Calculations on CuPtIrS4 (#74) with r2SCAN shifted to the HSE06 gap yield a calculated optical absorption onset relative to E_g of 0.19 eV, a photon energy at which the direct absorption coefficient reaches 10 μm⁻¹ of 1.40 eV, an α at 589 nm (direct transitions only) of 20 per μm and an ideal solar cell efficiency for a 0.5 μm thick absorber with direct absorption only of 25.4 %.
With r2SCAN+rVV10, we obtain for C14H12N6O6Zn (#14) a nitrogen 2p occupation number per atom of 3.3, a nitrogen 2p band centre (filled states only, valence band top at zero) of -4.88 eV, a hydrogen 1s occupation number per atom of 0.5 and a hydrogen 1s band centre (filled states only, valence band top at zero) of -6.92 eV.
Calculations on Ba2IrSi (#160) with r2SCAN+rVV10 yield a λ at the reflectance dip of 400 nm and a reflectivity at the dip wavelength of 36 %.
With DFT (r2SCAN), we obtain for cubic spinel ZnIn2O4 a B/G ratio of 2.43, a longitudinal wave velocity of 6.02 km/s, a transverse acoustic velocity of 3.10 km/s, an average acoustic velocity of 3.47 km/s, a characteristic Debye temperature Θ of 443 K and a κ_min of 1.2 W/(m K).
With DFT (r2SCAN), we obtain for Pd6GaGe (#123) a bare plasma frequency ω_pl of 3.69 eV, a √⟨v_F²⟩ of 3.27 ×10⁵ m/s, a ρ_0λ product of 13.2 ×10⁻¹⁶ Ω m², a lowest plasma frequency ω_p of 3.58 eV, a largest intraband plasma frequency of 3.74 eV and a ρλ product along the best axis of 13.1 ×10⁻¹⁶ Ω m².
Calculations on Ca2NiGa (R3m) with r2SCAN+rVV10 yield a compression modulus of 31 GPa.
Calculations on Cs2TlVOF5 (#107) with r2SCAN+U yield a site-projected magnetic moment of V of 0.75 μ_B and a site-projected magnetic moment of O of -0.11 μ_B.
With DFT (r2SCAN), we obtain for Ni2CuAl (Fm-3m) an unscreened free-electron (Drude) plasma energy of 6.38 eV, a lowest plasmon energy of 16.38 eV, a negative of the ratio of the real to the imaginary part of the permittivity at 633 nm of 0.48, an opaque-surface solar absorptance α_sol of 36 %, a fraction of daylight transmitted by a 10-nm-thick film of 33 % and an average interband dielectric loss factor ε″ over the 800–2500 nm band of 20.
Calculations on KNa2NpO4 (Fmmm) with r2SCAN+U yield a formation energy from the elements of -2.49 eV per atom.
Calculations on Hf2TiPdN (P4/mmm) with DFT (r2SCAN) yield a DOS at the Fermi level (SOC included) of 0.41 per eV per atom.
Calculations on Pd5AgAs (#123) with DFT (r2SCAN) yield a volume per atom of 16.0 Å³ per atom.
Calculations on Pd6Ag5Sn (#10) with DFT (r2SCAN) yield a tin 5p occupation number per atom of 2.6 and a DOS-weighted average of E − E_F over occupied Sn 5p states of -4.13 eV.